| crystal | space group | functional | mean interatomic distance between indium and its 6 nearest neighbouring atoms [Å] |
|---|---|---|---|
| InSbO4 (indium antimonate) | P2_1/c, monoclinic | DFT (r2SCAN) | 2.161 |